First-principles data

formula, space group, system, theory, result
chalcopyrite zinc tin arsenide, I4̄2d, "Pt_Sn, on 1 of 8 sublattice sites", r²SCAN, a 5.872 Å; cell parameter along the c axis 11.51 Å; average bond length at the dopant site (4 nearest neighbors) 2.421 Å; change in average atomic volume -1.896 %
Ti₆Pt₇Al₁₆, Fm3̄m, "Hf_Ti, on 1 of 6 sublattice sites", r²SCAN, a 12.19 Å; average bond length at the dopant site (16 nearest neighbors) 3.057 Å; change in average atomic volume 0.676 %
Ra₂AuO₃, Immm, -, r²SCAN, a 3.899 Å; unit-cell parameter b 4.511 Å; cell parameter along the c axis 13.55 Å; calculated density 9.712 g cm⁻³; ⟨dNN⟩ 2.326 Å; minimum interatomic distance 2.078 Å
InAl4As3Sb2, Cm, -, r²SCAN, a 13.89 Å; unit-cell parameter b 4.219 Å; cell parameter along the c axis 10.31 Å
La₂Pd₃AgGe₄, C222, -, r²SCAN, a 6.206 Å; unit-cell parameter b 6.231 Å; cell parameter along the c axis 10.26 Å
Pd₂Au₅Zn, Pbam, "Ga_Au (site 3 of 3), on 1 of 20 sublattice sites", r²SCAN, a 5.741 Å; unit-cell parameter b 11.42 Å; cell parameter along the c axis 3.978 Å; average bond length at the dopant site (12 nearest neighbors) 2.813 Å; change in average atomic volume -0.470 %
InGa₃Al₃Sb₇, R3m, "Si_Sb (site 6 of 7), on 1 of 28 sublattice sites", r²SCAN, a 4.371 Å; cell parameter along the c axis 75.36 Å; average bond length at the dopant site (4 nearest neighbors) 2.463 Å; change in average atomic volume -0.990 %
Ca4MgAg5, P4/mmm, "Sn substituting for Mg, 1 in 4", r²SCAN, a 3.626 Å; cell parameter along the c axis 18.06 Å; average bond length at the dopant site (8 nearest neighbors) 3.030 Å; change in average atomic volume 0.433 %